Simulation summary

crystal, case, method, remark, transition level above valence band of bixbyite In2O3 (+5/-1) [eV]
C on O's site with added H near the interface of amorphous Al2O3 on bixbyite In2O3(001), 0.4 Å into the amorphous Al2O3 from interface 1, TASK, one site in one model; the passivant doesn't stay bonded at the defect; includes a wider rearrangement of the stack; an unsure charge correction; the same calculation in HSE06 missed its lab check, 1.84